With r2SCAN+SOC, we obtain for a V4AuAlC2(11-20) slab (No. 187) (7.2 Å thick film) (remark: doubtful: it includes the strain energy of another functional's geometry) an E_surf of 2.84 J/m2. With r²SCAN, we obtain for a B_Si center in Cs2CoSiO4 (No. 36) (site fraction 1/4) a lattice parameter a of 5.772 angstrom, a lattice constant b of 12.43 angstrom, a unit-cell parameter c of 8.064 angstrom, an average distance from the impurity site to the 4 nearest atoms of 1.500 angstrom and a relative change in volume per atom of -2.096 %. Calculations on Hf4NbC4N (No. 166) with PBEsol yield an electronic density of states near the Fermi level (within about 0.4 eV) of 0.230 states/eV per atom. Calculations on a neutral V_Cu center in TaCuAl6 (No. 123) (32-atom cell, μ_i = μ_i(pure element)) with HSE06 (remark: doubtful: it includes the strain energy of another functional's geometry) yield a formation energy of 1.01 eV. Calculations on a neutral Se_Te center in In5Te2SeS2 (No. 12) (calculated in a cell of 30 atoms) with PBEsol yield an electronic density of states near the Fermi level (within about 0.4 eV) of 0.425 states/eV per atom. Calculations on Ni2InSn (No. 25) with r2SCAN+SOC yield an electronic density of states near the Fermi level (within about 0.4 eV) of 0.483 states/eV per atom. With r²SCAN, we obtain for Sb substituting for Hg (site 2 of 2) in CuHgSeBr (Pmma) (1 in 8) a lattice parameter a of 9.815 angstrom, a lattice constant b of 4.342 angstrom, a unit-cell parameter c of 9.823 angstrom, an average distance from the impurity site to the 2 nearest atoms of 2.769 angstrom and a relative change in volume per atom of 0.015 %. With HSE06+D3, we obtain for a 2D slab of gallium(III) sulfide (No. 36) (number of layers: 2) a cleaving energy of 0.25 J/m2. With r²SCAN, we obtain for a sheet of Hf2SiAsTe2 (P-4m2) (1 layer) an electronic density of states near the Fermi level (within about 0.2 eV) of 0.206 states/eV per atom. With r²SCAN, we obtain for an Au_Ag center (site 1 of 2) in TiAg3Zn12 (No. 123) (site fraction 1/6) a substitution energy of -0.47 eV. With PBEsol, we obtain for a Tl2S2Te(110) slab (No. 36) (17.8 Å thick film) an E_vac − E_CBM of 4.13 eV. With r2SCAN+D3(BJ), we obtain for a neutral N_i center in BaAg3Sb2 (No. 2) (calculated in a cell of 24 atoms) an electronic density of states near the Fermi level (within about 0.4 eV) of 0.207 states/eV per atom. With r²SCAN, we obtain for a neutral Y_Mg center (site 2 of 2) in CaMg6Y (No. 123) (calculated in a cell of 32 atoms) an electronic density of states near the Fermi level (within about 0.4 eV) of 0.693 states/eV per atom. With r²SCAN, we obtain for a neutral B_As center in AlB2PAs2 (No. 44) (calculated in a cell of 30 atoms) an average outward displacement of the defect's nearest neighbors of -0.278 angstrom and a max. displacement of host atoms of 0.306 angstrom. Calculations on a Zr_Lu center in LiLuPdGe (No. 216) (site fraction 1/8) with PBEsol (remark: doubtful) yield a substitution energy of 0.73 eV. With HSE06, we obtain for a slab cut parallel to the (110) plane of Hf2ZnIn (~8 Å thick, outermost In replaced by Ga) a workfunction of 3.82 eV.